{"compound": "NaZnInF4", "space_group": "#11", "method": "r²SCAN shifted to the HSE06 gap", "n(589 nm) at 18° from the a axis": 1.71, "refractive index along the b axis at 589 nm": 1.71, "refractive index at 589 nm at 13° to the c axis": 1.76}
{"compound": "K2NaPuF8", "space_group": "#139", "method": "r²SCAN", "electron density-of-states effective mass [m0]": 17, "CB effective density of states at 300 K [per cm³]": 1.8e+21, "splitting between the lowest CB and the next like-spin CB [eV]": 0.00, "energy separation to the opposite-spin conduction band minimum [eV]": 1.12, "valence-band hole effective mass [m0]": 30, "hole density-of-states effective mass [m0]": 16}
{"compound": "C10H9ClCuN2O5", "space_group": "C2/m", "method": "r²SCAN+rVV10", "site-projected magnetic moment of N [μ_B]": 0.05, "site-projected magnetic moment of Cu [μ_B]": 0.67}
{"compound": "Mg2Zr2Rh3", "space_group": "#166", "method": "r²SCAN", "average Bader volume of Mg [Å3]": 7.1, "average Bader volume of Zr [Å3]": 14.5, "average Bader volume of Rh [Å3]": 28.4}
{"compound": "NbPd6Cu", "space_group": "#123", "method": "r²SCAN", "Cu quadrupolar coupling magnitude [MHz]": 4.39, "highest nuclear quadrupole resonance frequency of copper [MHz]": 2.20}
{"compound": "Cs2LiScSb2", "space_group": "#72", "method": "r²SCAN+rVV10", "electric field gradient Vzz at Sb [×10²¹ V/m²]": 9.67, "(Vxx − Vyy)/Vzz at the Sb site": 0.25, "Sb quadrupolar coupling magnitude [MHz]": 127, "highest nuclear quadrupole resonance frequency of antimony [MHz]": 37.6}
{"compound": "C13H10CuN2O4", "space_group": "#4", "method": "r²SCAN+rVV10", "electron occupation of the 2p subshell per nitrogen atom": 3.7, "band center ε_2p − E_VBM of occupied N states [eV]": -4.57, "electron occupation of the 1s subshell per hydrogen atom": 0.7, "band center ε_1s − E_VBM of occupied H states [eV]": -6.08, "electron occupation of the 3d subshell per copper atom": 9.2, "band center ε_3d − E_VBM of occupied Cu states [eV]": -1.98}
{"compound": "Pd4Pt7In", "space_group": "#2", "method": "r²SCAN", "electron occupation of the 4d subshell per palladium atom": 9.3, "DOS-weighted average of E − EF over occupied Pd 4d states [eV]": -2.68, "electron occupation of the 5d subshell per platinum atom": 9.0, "DOS-weighted average of E − EF over occupied Pt 5d states [eV]": -3.14, "electron occupation of the 5s subshell per indium atom": 1.1, "DOS-weighted average of E − EF over occupied In 5s states [eV]": -7.16}